DFT results

| Formula | Symmetry | Case | Theory | Remark | Result |
|---|---|---|---|---|---|
| (2×2)-O_fcc/Ir(111) at θ_O = 0.25 | - | intact adsorbed InMe3, coverage 0.98 per nm² | r2SCAN on r2SCAN+rVV10 geometries | at best metastable, as a reacted form is lower | Φ_(surface+adsorbate) 5.46 eV |
| gaseous In(acac)3 | - | name: tris(acetylacetonato)indium | binary-encounter-Bethe (BEB) theory on Hartree-Fock orbitals with an ωB97M-V threshold | not checked against measurements | 10 eV total electron ionisation (EI) cross-section 1.02 Å²; 12 eV total electron ionisation (EI) cross-section 2.30 Å²; 15 eV total electron ionisation (EI) cross-section 5.09 Å²; 20 eV total electron ionisation (EI) cross-section 13.5 Å²; 30 eV total electron ionisation (EI) cross-section 27.6 Å²; 50 eV total electron ionisation (EI) cross-section 40.9 Å² |
| oxygen vacancy in Pt(111)/amorphous Al2O3/Pt(111) capacitor stack | - | 2.3 Å from the electrode's outer plane at interface 1, at a site bonded to 2 Al + 1 Pt, 9.9×10¹³ per cm² | GGA-PBEsol | one site in one model; only metastable here; only its sign was checked against measurements | change in electron barrier height, ΔΦ_B,n (positive = higher EWF) -0.21 eV |
| one In atom on free-standing pristine monolayer 1H-MoTe2 | - | - | r2SCAN+rVV10 | not checked against measurements | trans-sheet penetration energy barrier measured from the as-landed position 2.99 eV |
| wet-etch step in which aqueous H2O2 breaks the Si-O bond of the SiO2 cluster model Si(OH)F2-OSiH3 while keeping its own O-O bond | - | 3 further explicit waters, etchant at 1 mol/L, associative path | r2SCAN-D4/SMD//B3LYP-D4 | this method missed its lab check | effective activation Gibbs energy at 25 °C (maximum rise above the lowest preceding minimum, reactants included) 61.8 kJ mol⁻¹; lg(k/s⁻¹) per bond from Eyring theory at 25 °C and c(etchant) = 1 mol/L 2.0 |
| Ta | Im-3m | in shear on (001) along [100], other stresses relaxed | RPBE | the same calculation in r2SCAN missed its lab check | ideal shear strength τ_max (first peak of true stress vs. strain) 13.0 GPa |
| Ge–F bond in gas-phase GeF | - | - | B2GP-PLYP-D3(BJ)//ωB97X-D3(BJ) | not checked against measurements; an atom's spin-orbit lowering may be too small | D_0 5.26 eV |
| Si(001)-(2×1):H surface with SB steps of the rebonded type, bare only at the reaction site | - | reaction B(CH3)3(g) → B(CH3)2* + CH3* (dissociative adsorption) at two neighbouring rebonded atoms at a step's foot (bare Si and bare Si), 4.73 nm² cell | ωB97M-V//r2SCAN+rVV10 | r2SCAN+rVV10 missed its lab check on barriers | activation barrier from the adsorbed state 0.08 eV; transition state energy with respect to the isolated reactants -0.65 eV; reverse barrier height E_b,rev 2.04 eV |
| wurtzite GaN | P63mc | Se on N's site, charge +1, no free-carrier scattering, averaged over directions | PBEsol (partly with r2SCAN force constants) + T-matrix and Boltzmann transport | the same calculation in r2SCAN missed its lab check on dopants that give free carriers; the defect's scattering is probably a little low | defect concentration n_d that lowers κ_L by 10% at 300 K 6.5e+18 per cm³; defect concentration n_d that lowers κ_L by 50% at 300 K 1.1e+20 per cm³ |
| unimolecular gas-phase decomposition of Co(SiH3) to Co + SiH3 | - | - | CCSD(T)//ωB97X-D3(BJ) | not checked against measurements | D_0 2.57 eV |
| amorphous SiO2 film surface with an areal OH density of 4.1/nm² | - | reaction [C5H13O2Si]* + Ru(chd)(CO)3 → [C5H13O2Si]Ru(chd)(CO)2* + CO (Ru(chd)(CO)3 = tricarbonyl(1,3-cyclohexadiene)ruthenium) at a full inhibitor layer of trimethoxy(propyl)silane (bound by Si(nPr)(OMe)3 + H* → SiC5H13O2* + CH4O; 2.8 per nm²), 1.45 nm² cell, gas at 10 Pa | transition-state theory on rev-vdW-DF2//r2SCAN+rVV10 | not checked against measurements; an unconfirmed saddle; one patch of a glass that a learned potential made; the slab has a lower form; with estimated vibrations | base-10 logarithm of the per-site net rate in s⁻¹ at 150 °C, assuming no competing reactions -19.0; base-10 logarithm of the per-site net rate in s⁻¹ at 250 °C, assuming no competing reactions -15.4; base-10 logarithm of the per-site net rate in s⁻¹ at 350 °C, assuming no competing reactions -13.0 |
| reaction Zr(N(CH3)2)(Cp)* → Zr(N(CH3)2)* + (Cp)* on Si-terminated ZrSi2(021) (axes c < a < b) | - | - | harmonic transition-state theory on rev-vdW-DF2 | this method missed its lab check on barriers; the barrier may be too low, as DFT didn't follow the whole path; a much lower path may exist | log10(k_f/s⁻¹) at 200 °C -4.0; log10(k_f/s⁻¹) at 300 °C -0.7; log10(k_f/s⁻¹) at 400 °C 1.6; log10 of the backward rate constant in site⁻¹ s⁻¹ at 300 °C and unit coverages 6.6 |
| β-Si3N4 | - | Fe interstitial, charge -2, spin 1, about Cs symmetry, nucleus: Fe with 4 Si at 2.29 to 2.42 Å and 3 N at 2.37 to 2.45 Å, part of the defect and with the most spin | HSE | transition-metal guests' couplings missed their lab check; the orbital term is left out, and may be large | principal value of A(⁵⁷Fe) closest to zero 21.7 MHz; ⁵⁷Fe hyperfine principal value of intermediate magnitude 21.7 MHz; principal ⁵⁷Fe hyperfine coupling constant of largest magnitude 27.8 MHz; core polarisation contribution to the ⁵⁷Fe Fermi contact coupling -37.6 MHz |
| isolated neutral Zn–Se atom pair | - | lowest electronic state found, relative to the separate atoms | scalar-relativistic CCSD(T) | not checked against measurements | interaction energy ΔE_int at 1.4 Å 15.30 eV; interaction energy ΔE_int at 1.5 Å 9.052 eV; interaction energy ΔE_int at 1.6 Å 4.982 eV; interaction energy ΔE_int at 1.8 Å 0.731 eV; interaction energy ΔE_int at 2 Å -0.760 eV; interaction energy ΔE_int at 2.2 Å -1.015 eV |
| bare W(110) versus hydroxylated monoclinic ZrO2(-111), with 4.5 bridging OH per nm² | - | initial uptake of tetrakis(dimethylamido)hafnium with no inhibitor, precursor at 10 Pa | transition-state theory on r2SCAN+rVV10 (no better than guessing on published processes) | this method missed its lab check on sticking probabilities; first steps on ideal surfaces, not a film's selectivity; this approach missed its lab check on selectivity; uptake on W(110) may be too high; uptake on ZrO2 may be too high | log10 of the uptake rate ratio of W(110) to ZrO2 at 150 °C 0.0; log10 of the uptake rate ratio of W(110) to ZrO2 at 250 °C 0.0; log10 of the uptake rate ratio of W(110) to ZrO2 at 350 °C 0.0 |
| a-In–Ga–Zn–O with cation ratio In:Ga:Zn = 1:1:2 | - | O atom (bonded to 1 In, 1 Ga and 1 Zn; 2.87 Å from the defect) at an O vacancy (charge 0; the missing O was bonded to 2 Ga and 1 Zn; nearest metals Ga at 1.6 Å, Ga at 1.6 Å, Zn at 2.4 Å, Zn at 3.2 Å and Zn at 3.6 Å) | r²SCAN | not checked against measurements; a learned potential made the glass; with the core hole its sign may differ | O 1s binding energy shift without final-state effects, relative to the O average in the defect-free film -0.14 eV; initial-state O 1s core-level binding energy shift relative to the same atom in the defect-free structure 0.01 eV |
| layered hexagonal (held flat) AlN with Lu on 33.3% of the cation sites | - | stress-free, one quasi-random Al32Lu16N48 cell | GGA-PBEsol | not checked against measurements | a lattice parameter 3.489 Å; lattice parameter c 4.428 Å |
| Pt3Al | I4/mcm | r2SCAN structure | r2SCAN + spin-orbit coupling | the lattice has imaginary phonons at 295 K in one or more functionals | average Fermi velocity 4.44 ×10⁵ m/s |
| hydroxylated (-111) face of monoclinic-phase ZrO2 bearing 4.5 bridging OH groups per square nanometer | - | C atom (in C2F3O2; bonded to 3 F and C) of the adsorbed product of the step OH* + CF3COOH → O2CCF3* + H2O, coverage 0.75 per nm² | r2SCAN on r2SCAN+rVV10 geometries | the product may have lower forms | ground-state QTAIM charge of C 1.87 e; QTAIM charge of C in the presence of the core hole, including the hole's charge 0.93 e; screening electrons gained by the adsorbate with the core hole (Bader count, which overstates charge transfer) 0.14 |
| the reaction Ru(C2H5)(CO)2* → Ru(C2H5)(CO)* + CO* on Ru(10-15) | - | - | rev-vdW-DF2 | this method missed its lab check | E_a from the adsorbed reactant 0.06 eV |
| gaseous AlMe2(NCO)⁺ | - | doublet, cation of: (isocyanato)dimethylaluminium | ωB97X-D3(BJ) | - | max Hirshfeld ρ_spin on one CH₃ ligand 0.68; Hirshfeld spin population on the isocyanato ligand 0.03 |
| the aqueous cleavage of the Si-O bond of Si(OH)2-O in the ring Si(OH)2O(Si(OH)2O) (a cluster model of strained SiO2) by HF with H3O⁺ | - | 3 further explicit waters, etchant at 1 mol/L, its parts already together, associative path | ωB97M-V/C-PCM//B3LYP-D4 | this method missed its lab check; the change with temperature is unreliable | base-10 logarithm of the per-bond Eyring rate in s⁻¹ at 80 °C and a pre-associated etchant concentration of 1 mol L⁻¹ 6.7 |
| gas-phase dissociative ionization e⁻ + SiMe(NEt2) → SiMe + NEt2⁺ (rearranged) + 2 e⁻ | - | - | ωB97M-V//ωB97X-D3(BJ) | not checked against measurements | 0 K thermochemical threshold energy 9.10 eV |
| RuAl(110) (clean surface) | - | O atom (bonded to H and C, and to Ru of the surface) of intact adsorbed CF3COOH, coverage 1.00 per nm² | PBEsol ΔSCF on r2SCAN+rVV10 geometries | not checked against measurements | O 1s core-electron binding energy shift (ΔCEBE) from the O with bonded neighbours H and C in CF3COOH vapour, once the pre-adsorption work function is added to the surface value -3.06 eV |